Simulation summary

CuKNpS3 (Cmcm) | r2SCAN meta-GGA | energy above hull 0.0 meV/atom | cohesive energy 4.54 eV/atom | density 5.07 g/cm³ | formation energy with spin-orbit coupling -1.539 eV/atom